{"formula": "Sn2CGe", "sg": "P6_3mc", "xc": "PBE", "DOS near EF (about ±0.2 eV) [states/eV per atom]": 0.210}
{"formula": "Al5CuAg4", "sg": "P-6m2", "case": "under +1.12% shear between [11-20] and [0001]", "xc": "r²SCAN+D4", "DOS near EF (about ±0.2 eV) [states/eV per atom]": 0.237}
{"formula": "potassium graphite", "sg": "P6/mmm", "case": "same cell size and shape as RbC8", "xc": "PBEsol", "DOS near EF (about ±0.2 eV) [states/eV per atom]": 0.252}
{"formula": "WVN", "sg": "Cm", "xc": "r²SCAN", "DOS near EF (about ±0.2 eV) [states/eV per atom]": 0.702}
{"formula": "Zr2Si3C3Sn2", "sg": "R3m", "case": "same cell size and shape as Pb2Si3C3Sn2", "xc": "TPSS", "DOS near EF (about ±0.2 eV) [states/eV per atom]": 0.562}
{"formula": "HgCd", "sg": "R-3m", "xc": "PBE", "DOS near EF (about ±0.2 eV) [states/eV per atom]": 0.355, "average vF [10⁵ m/s]": 12.36}
{"formula": "B2 CuSc", "xc": "r²SCAN", "DOS near EF (about ±0.2 eV) [states/eV per atom]": 0.620, "average vF [10⁵ m/s]": 5.490}
{"formula": "MoW", "sg": "Cmmm", "case": "biaxially strained by -4.5% in the (001) plane", "xc": "PBE", "DOS near EF (about ±0.2 eV) [states/eV per atom]": 0.556, "average vF [10⁵ m/s]": 7.778, "elastic strain energy [meV atom⁻¹]": 115.2, "mean in-plane normal stress in the tension-positive convention [GPa]": -27.42}
{"formula": "SrPb3", "sg": "Pm-3m", "xc": "PBEsol", "remark": "doubtful", "DOS near EF (about ±0.2 eV) [states/eV per atom]": 0.401, "average vF [10⁵ m/s]": 4.757}
{"formula": "Fe2InP", "sg": "P21", "case": "-2.4% biaxial strain in the (100) plane", "xc": "LAK", "DOS near EF (about ±0.2 eV) [states/eV per atom]": 0.380, "spin polarization ratio near the Fermi energy [%]": -18.23, "largest atomic spin magnetic moment [μ_B]": 2.426}
{"formula": "In2TeS", "sg": "R-3m", "xc": "SCAN", "DOS near EF (about ±0.2 eV) [states/eV per atom]": 0.484, "average vF [10⁵ m/s]": 7.117}
{"formula": "NiFeBP", "sg": "Pm", "case": "under 2 GPa pressure", "xc": "PBEsol", "DOS near EF (about ±0.2 eV) [states/eV per atom]": 0.578}
{"formula": "rock-salt TiN", "sg": "Fm-3m", "case": "+2% biaxial strain in the (001) plane", "xc": "rSCAN", "DOS near EF (about ±0.2 eV) [states/eV per atom]": 0.429, "average vF [10⁵ m/s]": 6.995, "elastic strain energy [meV atom⁻¹]": 15.25, "mean in-plane normal stress in the tension-positive convention [GPa]": 12.14}
{"formula": "LaPd2Si", "sg": "R-3m", "xc": "LDA", "DOS near EF (about ±0.2 eV) [states/eV per atom]": 0.530, "average vF [10⁵ m/s]": 5.633}
{"formula": "AlB2N2P", "sg": "Imm2", "xc": "PBE", "DOS near EF (about ±0.2 eV) [states/eV per atom]": 0.093}
{"formula": "PdIrGe2", "sg": "P2_1", "xc": "revPBE", "DOS near EF (about ±0.2 eV) [states/eV per atom]": 0.563}
{"formula": "CuCo", "sg": "P3m1", "case": "biaxially strained by +1% in the (0001) plane", "xc": "r²SCAN", "DOS near EF (about ±0.2 eV) [states/eV per atom]": 0.495, "spin polarization ratio near the Fermi energy [%]": -41.87, "largest atomic spin magnetic moment [μ_B]": 1.952}
{"formula": "AlB3N2Sb2", "sg": "P3m1", "xc": "MS2", "DOS near EF (about ±0.2 eV) [states/eV per atom]": 0.215}
{"formula": "GaFe3C", "sg": "Pm-3m", "xc": "LDA", "DOS near EF (about ±0.2 eV) [states/eV per atom]": 1.025, "spin polarization ratio near the Fermi energy [%]": -48.28, "largest atomic spin magnetic moment [μ_B]": 0.945}
{"formula": "B2 cobalt aluminide", "sg": "Pm-3m", "case": "under 20 GPa pressure", "xc": "revPBE", "DOS near EF (about ±0.2 eV) [states/eV per atom]": 0.374, "average vF [10⁵ m/s]": 3.405}
{"formula": "Al3Cu", "sg": "C2/m", "xc": "r²SCAN", "DOS near EF (about ±0.2 eV) [states/eV per atom]": 0.333, "average vF [10⁵ m/s]": 11.44, "modulus of rigidity (Hill average) [GPa]": 45.67, "VRH Young's modulus [GPa]": 119.7, "Poisson's ratio (Hill)": 0.310, "polycrystalline longitudinal elastic wave velocity vl [km s⁻¹]": 6.372}
{"formula": "Cu3AgPt2", "sg": "Pm", "xc": "PBEsol", "DOS near EF (about ±0.2 eV) [states/eV per atom]": 0.360}
{"formula": "PtIn2", "sg": "Fm-3m", "case": "on the lattice of PtSn2", "xc": "PBEsol", "DOS near EF (about ±0.2 eV) [states/eV per atom]": 0.398, "average vF [10⁵ m/s]": 10.96}
{"formula": "VTiHfN3", "sg": "P3m1", "xc": "PBE", "DOS near EF (about ±0.2 eV) [states/eV per atom]": 0.505}
{"formula": "Ge2InSbTe5", "sg": "P3m1", "case": "uniaxial strain ε = -1.6% along [1-100]", "xc": "rev-vdW-DF2", "DOS near EF (about ±0.2 eV) [states/eV per atom]": 0.327, "elastic strain energy [meV atom⁻¹]": 1.137, "stress along the uniaxial loading direction (positive for tension) [GPa]": -0.696}
{"formula": "Hf2ZrSe5Te", "sg": "Cm", "case": "+3% biaxial strain in the (100) plane", "xc": "PBE+D3(BJ)", "remark": "doubtful", "DOS near EF (about ±0.2 eV) [states/eV per atom]": 0.065}
{"formula": "ZrW2S6", "sg": "P3m1", "case": "-1.5% biaxial (0001) strain at constant perpendicular cell length", "xc": "PBE+D3(BJ)", "remark": "doubtful", "DOS near EF (about ±0.2 eV) [states/eV per atom]": 0.135}
{"formula": "WLi3F6", "sg": "Fm-3m", "xc": "PBE", "DOS near EF (about ±0.2 eV) [states/eV per atom]": 1.571}
{"formula": "CuAl", "sg": "Pm-3m", "case": "under 8 GPa pressure", "xc": "AM05", "DOS near EF (about ±0.2 eV) [states/eV per atom]": 0.287}
{"formula": "GaCuSi", "sg": "P4/nmm", "case": "-4.5% biaxial (001) strain at constant perpendicular cell length", "xc": "r²SCAN", "DOS near EF (about ±0.2 eV) [states/eV per atom]": 0.216}
{"formula": "Co2Ta", "sg": "Fd-3m", "case": "biaxially strained by +0.5% in the (111) plane", "xc": "r²SCAN", "DOS near EF (about ±0.2 eV) [states/eV per atom]": 0.800, "spin polarization ratio near the Fermi energy [%]": 18.88, "largest atomic spin magnetic moment [μ_B]": 1.463}
{"formula": "CSi2", "sg": "Imma", "xc": "LDA", "DOS near EF (about ±0.2 eV) [states/eV per atom]": 0.280}